DFT results

ωB97X-D3(BJ) gives gaseous MnCp(CO)2(N2)⁺ (doublet, cation of: dicarbonyl(cyclopentadienyl)(dinitrogen)manganese) a Hirshfeld spin population on each carbonyl ligand of 0.00 and a Hirshfeld spin population on the dinitrogen ligand of 0.04.